crystal, space group, functional, cell volume per atom [Å³/atom]
scandium lead tantalum oxide (ScPb2TaO6), Pmm2, MACE-MPA-0+D3(BJ) (machine-learned potential), 13.9